First-principles data

At the DFT (r2SCAN) level, KSn2 [P63/mmc, No. 194] (r2SCAN structure) shows an average Fermi velocity of 8.82 ×10⁵ m/s. At the a collision-limit estimate on PBE0-D3(BJ) level, the gas-phase reaction Ru(CO)4(py) → Ru(CO)3(py) + CO (py: pyridine) (remark: not checked against measurements) shows a log10 of the upper-bound first-order rate constant (s⁻¹) in the high-pressure limit at 200 °C of 4.3, a log10 of the upper-bound first-order rate constant (s⁻¹) in the high-pressure limit at 300 °C of 6.6 and a log10 of the upper-bound first-order rate constant (s⁻¹) in the high-pressure limit at 400 °C of 8.2. According to DD-PBE0 + transition-state theory with r2SCAN prefactors, an O vacancy in amorphous In-Ga-Zn oxide (In:Ga:Zn = 1:1:2) (162-atom sample no. 4) (remark: a learned potential made the glass; not checked against measurements; corrected for the glass's own relaxation) has an Ea(D) of the defect (q = +2, 100–400 °C) of 0.98 eV and a common logarithm of the pre-exponential diffusion constant D₀ in cm² s⁻¹, charge state +2, 100 to 400 °C of -2.6. According to harmonic transition-state theory on r2SCAN+rVV10//rev-vdW-DF2, the dissociation of adsorbed MoO2 into adsorbed MoO and O on Mo(110) (remark: the same calculation in rev-vdW-DF2 missed its lab check on barriers; the saddle has no imaginary mode on a rigid slab; an earlier saddle may be higher) has a log10 of the rate constant of the forward reaction in s⁻¹ at 200 °C of 10.8, a log10 of the rate constant of the forward reaction in s⁻¹ at 300 °C of 11.1, a log10 of the rate constant of the forward reaction in s⁻¹ at 400 °C of 11.3 and a log10 of the reverse rate coefficient in s⁻¹ per surface site at 300 °C, for unit coverages of the reacting species of 10.8. At the rev-vdW-DF2 level, the reaction Si2H6* → 2 SiH3* on Si-terminated ZrSi2(021) (axes c < a < b) (remark: not checked against measurements; a pose with a barely broken bond is lower) shows a ΔE of reaction with adsorbates at infinite separation of -1.85 eV. According to DD-RSH-CAM, Se_O in monoclinic HfO2 [P21/c, No. 14] (on the 4e site with 3 Hf + 1 O neighbours at a mean 2.19 Å) has a minimum Se–Hf interatomic distance in charge state 0 of 2.45 Å, a displacement of Se from the lattice site in charge state 0 of 0.84 Å, a minimum Se–Hf interatomic distance in charge state -2 of 2.43 Å and a displacement of Se from the lattice site in charge state -2 of 1.21 Å. According to harmonic transition-state theory on rev-vdW-DF2, dissociation of adsorbed NCCN into 2 adsorbed CN on Ru(0001) (remark: this method missed its lab check on barriers) has a log10 of the rate constant of the forward reaction in s⁻¹ at 200 °C of 8.3, a log10 of the rate constant of the forward reaction in s⁻¹ at 300 °C of 9.1, a log10 of the rate constant of the forward reaction in s⁻¹ at 400 °C of 9.6 and a log10 of the reverse rate coefficient in s⁻¹ per surface site at 300 °C, for unit coverages of the reacting species of -1.4. According to binary-encounter-Bethe (BEB) theory on Hartree-Fock orbitals with an ωB97M-V threshold, gaseous Mn(CO)5 (name: pentacarbonylmanganese) (remark: not checked against measurements; its ionization threshold is unsure; Hartree-Fock's electronic state may differ from DFT's) has a total electron ionization cross section at 8 eV of 0.0472 Å², a total electron ionization cross section at 10 eV of 0.273 Å², a total electron ionization cross section at 12 eV of 0.618 Å², a total electron ionization cross section at 15 eV of 1.14 Å², a total electron ionization cross section at 20 eV of 2.77 Å² and a total electron ionization cross section at 30 eV of 7.49 Å². At the r2SCAN+rVV10 level, oxygen vacancy near the Al2O3/GaN(0001) interface (1.1 Å into the amorphous Al2O3 from interface 1, the Ga face, (0001), of GaN against Al2O3, total charge 0, reaction: the O vacancy + H2 → 2 H on its cations) (remark: one path at one site in one model; not checked against measurements) shows a forward energy barrier of 0.41 eV, a reverse activation energy of 1.77 eV and an energy of reaction (final minus initial state) of -1.36 eV. According to HSE06-D3//r2SCAN+rVV10, NH3 adsorbate on the clean (110) face of rutile-structured TiO2 (coverage 0.87 per nm², intact) (remark: depends on the slab's thickness) has an adsorption energy E_ads (negative = exothermic) of -1.43 eV. At the rev-vdW-DF2 level, Al/Co-terminated CoAl(110) with adsorbed AlH(CH3)Cl (remark: some starts fell apart, so it may be short-lived) shows an adsorption zero-point energy difference, adsorbed minus free state of 0.02 eV, a net adsorbate charge (Bader partitioning of the electron density) of 0.08 e, a change in work function due to adsorption of one adsorbate per 0.91 nm² of 0.10 eV and a harmonic ν_max of the adsorbate of 3008 1/cm. According to DFT (r2SCAN), a Zn atom (neighbours O at 1.96, 1.97, 1.97 and 2.14 Å; H at 1.73 Å; nearest metal Zn at 2.65 Å; 1.73 Å from the defect) at interstitial H (charge 0; as H on metal; nearest metals Zn at 1.7 Å, Zn at 1.7 Å, In at 3.0 Å, Ga at 3.3 Å and Zn at 3.7 Å) in In-Ga-Zn oxide (amorphous, 5:1:6 metal atomic ratio) (remark: a learned potential made the glass; the structure isn't a minimum in HSE06; the isotropic part lacks core polarization; this form is never the stable one in HSE06) has an isotropic part of the ⁶⁷Zn hyperfine interaction of -44.4 MHz, a smallest-magnitude principal value of the ⁶⁷Zn hyperfine tensor of -26.5 MHz, a ⁶⁷Zn hyperfine principal value (intermediate in magnitude) of -44.8 MHz and a ⁶⁷Zn HFC tensor principal value of greatest magnitude of -61.8 MHz. According to r2SCAN+rVV10 on rescaled r2SCAN geometries, O_i in Cu [Fm-3m, No. 225] (under 1 bar of O2, if no compound forms) (remark: the same calculation in r2SCAN missed its lab check on heats of solution) has a log10 of the equilibrium concentration of dissolved O in atoms per host atom at 100 °C of -5.5, a log10 of the equilibrium concentration of dissolved O in atoms per host atom at 400 °C of -5.1 and a log10 of the equilibrium concentration of dissolved O in atoms per host atom at 800 °C of -4.8. According to ωB97M-V//ωB97X-D3(BJ), the gas-phase dissociation 1,3-C4H6⁺ → CH2CHCHCH + H⁺ (parent molecule: 1,3-butadiene) (remark: not checked against measurements) has a 0 K dissociation energy of 9.46 eV. At the RPBE on r2SCAN geometries level, Ru impurity in Ta [Im-3m, No. 229] (remark: the same calculation in r2SCAN missed its lab check; this route is in doubt) shows an activation energy for interstitial diffusion at equilibrium, referenced to the most stable site of 4.38 eV. According to DFT (LDA), rutile TiO2 with 2 Ga_Ti and 2 H_i per 8-f.u. cell (lowest arrangement found, stress-free, space group P1, the ideal rutile cell's axes a ≤ b) (remark: not checked against measurements) has a lattice parameter a of 4.447 Å, a b-axis length of 4.688 Å, a unit cell parameter c of 2.922 Å, a Vf.u. of 30.45 Å³ and a max. cell-angle deviation from 90° of 1.5 °.